compound, symmetry, method, hole eff. mass (directional harmonic avg.) [mₑ]
Zn₃Zr₂TiN₆, P31m, MGGAC, 0.511
ordered AgGaS₀.₅Te₁.₅, C2, WC, 0.154